compound & case & method & remark & result \\
\hline
α-cristobalite SiO$_2$(101) with a surface NH$_2$ density of 4.9 nm⁻² & reaction N-H* + HfCl4 → N-HfCl3* + HCl, 1.63 nm² of surface per supercell & r²SCAN+rVV10 & this method missed its lab check on barriers; the slab has a lower form; the surface is metastable, as it has a lower form & E$_{TS}$ − E$_{IS}$, with the adsorbed state as initial state (IS) 1.18 eV; transition-state level, with the zero of energy at the separated reactants -0.54 eV \\
Cl/Si(111) & reaction SiCl2(g) + Cl* → SiCl3* (insertion in a surface bond) at a surface Si atom, slab model with a 1.15 nm² lateral cell & HSE06-D3(BJ)//r²SCAN+rVV10 with a CCSD(T) cluster correction & not checked against measurements & surface reaction barrier from the adsorbed reactant, E$_{act}$ 1.12 eV; ΔE‡ measured from the infinitely separated reactants 0.79 eV; reverse activation barrier E$_a$(rev) 1.61 eV; overall barrier height, largest energy difference between any state and a later, higher one 1.12 eV \\